DFT results

WC gives Cs₂PbCl₂IBr in Fmm2, #42 (remark: doubtful: it includes the strain energy of another functional's geometry) an energy of mixing from Cs2PbCl2Br2 and Cs2PbCl2I2 in the I4/mmm structure of 1.864 meV/atom.